First-principles data

| crystal | case | functional | remark | result |
|---|---|---|---|---|
| surface-bound AlBrCl3 on aluminum-terminated Al3Ti(110) | - | rev-vdW-DF2 | some starts fell apart, so it may be short-lived | closest Br(ads)–Al(surf) contact 2.69 Å; closest Cl(ads)–Al(surf) contact 2.52 Å; length of the Al–Br bond in the adsorbed state 2.39 Å; longest aluminum-chlorine bond length in the adsorbate 2.23 Å |
| HBr adsorbed on amorphous Al2O3 (F: 7.2 nm⁻²) | coverage 0.90 per nm², intact | r2SCAN+rVV10 | one small patch, and a learned potential made the glass; the surface is metastable, as it has a lower form; a bond of the surface opens | shortest bond length between an Br atom of the adsorbate and an Al atom of the surface 2.65 Å; Br-H(ads)···F hydrogen bond length (shortest, H···F) 1.57 Å; largest Δr(Br–H) upon adsorption 0.076 Å |